DFT results

(-111) facet of monoclinic HfO₂, bare before replacement of O by 2 F at 1.5 nm⁻², recoil ejection of HfF from the surface, Hf at z_top − 1.93 Å (z_top = highest atom), HfF kicked as one unit along the outward normal with its shared ligands, bonded to the surface via 6 Hf-O and 1 F-Hf, A = 1.31 nm², T = 0 K, 25.41 eV recoil, single trajectory, fragment = kicked atoms + ligands that went with them − any that came off by r²SCAN molecular dynamics → kinetic energy of the leaving fragment in the normal direction, t = 90.25 fs 8.59 eV, kinetic energy of the leaving fragment in the normal direction, t = 108.13 fs 6.57 eV, kinetic energy of the leaving fragment in the normal direction, t = 130.89 fs 4.27 eV, kinetic energy of the leaving fragment in the normal direction, t = 155.18 fs 4.97 eV, kinetic energy of the leaving fragment in the normal direction, t = 177.11 fs 4.25 eV, kinetic energy of the leaving fragment in the normal direction, t = 205.31 fs 3.54 eV